Crystal	Case	Method	Remark	Result
clean NiAl(110) surface after uptake of 8.7 O atoms/nm²	0.92 nm² cell	r2SCAN+rVV10	a rebuilt layer, which a real surface needn't reach; from a provisional projection; r2SCAN+rVV10's magnetism here may be an artefact	mean ICOHP of the intact back bonds to Ni before the modification (lifted surface Al bonded to 3 O of the added atoms) -1.63 eV; mean ICOHP of the intact back bonds to Ni after the modification (lifted surface Al bonded to 3 O of the added atoms) -1.09 eV
clean Ni(100) surface after uptake of 16.7 S atoms/nm²	0.96 nm² cell	r2SCAN+rVV10	a rebuilt layer, which a real surface needn't reach; from a provisional projection; its electronic state is in doubt	mean ICOHP of the intact back bonds to Ni before the modification (surface Ni bonded to 2 S of the added atoms) -1.02 eV; mean ICOHP of the intact back bonds to Ni after the modification (surface Ni bonded to 2 S of the added atoms) -0.97 eV
H/NiSi(010) (coverage 21.3 atoms nm⁻², clean starting surface, Pnma cell with b shortest)	1.13 nm² cell	r2SCAN+rVV10	a rebuilt layer, which a real surface needn't reach; from a provisional projection; the starting surface has a lower form	mean ICOHP of the intact back bonds to Ni before the modification (lifted surface Si bonded to 4 H of the added atoms) -2.39 eV; mean ICOHP of the intact back bonds to Ni after the modification (lifted surface Si bonded to 4 H of the added atoms) -1.77 eV